Ti2V2GaS8 (110) surface (space group Imm2), thickness t = 4.8 Å / PBEsol / WF 5.01 eV
Li3Ba2NbN4 (001) surface (space group C2/c), thickness t = 4.8 Å / optB88-vdW / electron affinity (EA) 1.43 eV
Mg6YSc3Co4 (space group Cm) / HSEsol+SOC / electronic DOS in a window of about ±0.4 eV centered on the Fermi energy 0.397 states/eV per atom
antiperovskite La3InN (space group Pm-3m), neutral In vacancy, 40-atom cell, from the pure elements / r2SCAN (remark: doubtful) / energy of formation 3.83 eV